Calculations on Nb_Hf-Ca_Hf in baddeleyite-type HfO2 (in the q = -1 charge state) with r2SCAN meta-GGA yield an average Bader charge of 2 O atoms 3.2 Å from the defect center of -1.34 e, a net atomic charge from Bader analysis for one O atom 3.4 Å from the center of the defect of -1.33 e, a net atomic charge from Bader analysis for one O atom 3.5 Å from the center of the defect of -1.34 e, a net atomic charge from Bader analysis for one Hf atom 3.6 Å from the center of the defect of 2.62 e, a net atomic charge from Bader analysis for one O atom 3.8 Å from the center of the defect of -1.33 e and a net atomic charge from Bader analysis for one O atom 3.9 Å from the center of the defect of -1.35 e.

Calculations on an O atom (in C6H15O6Si; bonded to 2 O) of the adsorbed product of the step O-Si(OEt)3* + O3 → O-Si(OEt)2(OCHMe-OOOH)* (earlier: Si(OEt)4 binds at O-H and loses OEt as EtOH) on α-cristobalite SiO2(101) with 4.9 single silanols per nm² (coverage 0.61 per nm²) with r2SCAN on r2SCAN+rVV10 geometries (remark: the product may have lower forms; less sure, as electrons probably drifted into a level that the hole pulls down) yield a Bader atomic charge q(O) in the core-hole final state, hole charge counted of 0.03 e and a number of electrons gained by the adsorbate on core-hole formation from Bader analysis, which overestimates the charge transfer of 0.10.

With r2SCAN meta-GGA, we obtain for Sc_Zr-Cl_O in monoclinic ZrO2 (space group P21/c, #14) (charge state +2, at the O site coordinated by 3 Zr at 2.05–2.16 Å) a net atomic charge from Bader analysis for one O atom 1.9 Å from the center of the defect of -0.94 e, a net atomic charge from Bader analysis for one O atom 2.3 Å from the center of the defect of -1.30 e, a net atomic charge from Bader analysis for one O atom 2.4 Å from the center of the defect of -1.35 e, a net atomic charge from Bader analysis for one O atom 2.8 Å from the center of the defect of -1.21 e, a net atomic charge from Bader analysis for one O atom 2.9 Å from the center of the defect of -1.34 e and a net atomic charge from Bader analysis for one Zr atom 2.9 Å from the center of the defect of 2.63 e.

With r2SCAN on r2SCAN+rVV10 geometries, we obtain for an O atom (in C4H10AlO; bonded to C and Al, and to Ga of the surface) of reacted AlMe2(OiPr) (split into C4H10AlO (on Ga and O) and CH3 (on Ga)) on bare β-Ga2O3(010) (coverage 0.73 per nm²) (remark: the surface is metastable, as it has a lower form; other products may be lower) a ground-state Bader charge of O of -1.30 e, a Bader atomic charge q(O) in the core-hole final state, hole charge counted of -0.77 e and a number of electrons gained by the adsorbate on core-hole formation from Bader analysis, which overestimates the charge transfer of 0.24.

Calculations on Cu_La in A-La2O3 (in the q = 0 charge state) with r2SCAN meta-GGA yield an average Bader charge of 2 O atoms 4.1 Å from the defect center of -1.37 e, a net atomic charge from Bader analysis for one La atom 5.8 Å from the center of the defect of 2.09 e and a net atomic charge from Bader analysis for one La atom 5.9 Å from the center of the defect of 2.09 e.